{"formula": "ordered Hf₀.₅Zr₀.₅O₂", "sg": "P2₁", "case": "C-for-Zr substitution, alloy with ordered site occupancies", "xc": "DD-RSH-CAM", "remark": "the carriers may be the host's own; a charge may not be stable; a further charge may be stable", "highest stable defect charge state [e]": 3}
{"formula": "wurtzite BeO", "sg": "P63mc", "case": "vacancy of O, net spin 0 μB at charge +2 and 1 μB at charge +1", "xc": "r2SCAN meta-GGA", "remark": "this method missed its lab check", "trap level Et − Ev (2+/1+) [eV]": 3.12, "trap depth Ec − Et (2+/1+) [eV]": 5.44}
{"formula": "beta-Si₃N₄", "case": "C-Hf pair (C_Si–Hf_Si), charge -3, spin 1/2, about C1 symmetry, nucleus: Hf with 5 N at 2.03 to 2.32 Å, part of the defect, 3.17 Å from the atom with the most spin", "xc": "DD-PBE0 on HSE06 geometries", "Voronoi spin population of the atom [electrons]": 0.064}
{"formula": "bare hexagonal La2O3(0001)", "case": "surface O atom (bonded to 3 La, and to Hf of the adsorbate; 0.2 Å above the adsorbate-free surface's top heavy atom) beside intact adsorbed Hf(NMe2)4, coverage 0.83 per nm²", "xc": "r2SCAN ΔSCF on r2SCAN+rVV10 geometries", "remark": "its lab check passed, but had no case like this; a little less sure, as it converged slowly", "O 1s BE (vs. E_vac of the adsorbate-free surface, one-point calibration to experiment) [eV]": 533.81}